Calculated properties

BiTaC2 (space group P3m1) was studied in PBE, where its DOS near E_F (about ±0.2 eV) equals 0.358 states/eV per atom. hexagonal Al2Nb (space group P6/mmm, no. 191) (cell parameters taken from Al2Mo) was studied in PBEsol, where its DOS near E_F (about ±0.2 eV) equals 0.518 states/eV per atom and its average Fermi velocity equals 4.950 10⁵ m/s. Within rSCAN, Nb3Mo3Al2 (space group R32) (+2% biaxial strain in the (0001) plane, other dimensions held) is found to have a DOS near E_F (about ±0.2 eV) of 0.913 states/eV per atom. MgCoO3 (space group Pm-3m) was studied in PBE+U, where its DOS near E_F (about ±0.2 eV) equals 0.639 states/eV per atom, its spin polarisation near the Fermi level equals -77.16 % and its max. atomic spin moment m_s equals 2.077 μ_B. Within PBE, orthorhombic ordered NbAs0.5P0.5 (space group Imm2, no. 44) (uniaxial strain ε = +3% along [010]) is found to have a DOS near E_F (about ±0.2 eV) of 0.171 states/eV per atom. Within PBE, hcp Cu (space group P63/mmc, no. 194) (initial structure: hcp) is found to have a DOS near E_F (about ±0.2 eV) of 0.334 states/eV per atom and an average Fermi velocity of 9.582 10⁵ m/s. Within revTPSS, orthorhombic PdNi3 (space group Cmmm, no. 65) is found to have a DOS near E_F (about ±0.2 eV) of 1.437 states/eV per atom, a spin polarisation near the Fermi level of -77.69 % and a max. atomic spin moment m_s of 0.755 μ_B. Within r2SCAN+rVV10, monoclinic Ta2WCN2 (space group Pm, no. 6) (uniaxial strain ε = +3.6% along [001]) is found to have a DOS near E_F (about ±0.2 eV) of 0.136 states/eV per atom. Within AM05, tetragonal NiW (space group P4/mmm, no. 123) (+2.4% shear deformation between [100] and [001]) is found to have a DOS near E_F (about ±0.2 eV) of 0.907 states/eV per atom, a total energy per atom referenced to zero strain of 4.184 meV atom⁻¹ and a shear component of the stress tensor of 4.322 GPa. cubic InMnF4 (space group P-43m, no. 215) was studied in LDA+U (remark: not the ground state), where its DOS near E_F (about ±0.2 eV) equals 0.307 states/eV per atom, its spin polarisation near the Fermi level equals -45.20 % and its max. atomic spin moment m_s equals 4.425 μ_B. trigonal ZrMoN2 (space group P-3m1, no. 164) (uniaxial strain ε = +2% along [0001]) was studied in SCAN, where its DOS near E_F (about ±0.2 eV) equals 0.267 states/eV per atom. rhombohedral ordered Sn0.125Si0.375Ge0.5 (space group R3m, no. 160) was studied in LDA, where its DOS near E_F (about ±0.2 eV) equals 0.062 states/eV per atom.